| compound | space group | case | theory | electronic density of states near the Fermi level (within about 0.2 eV) [states/eV per atom] | mean Fermi speed [10⁵ m/s] |
|---|---|---|---|---|---|
| TiNbSi2 | Pmmm | -1.5% uniaxial strain along [010] | GGA-PBEsol | 0.580 | 4.624 |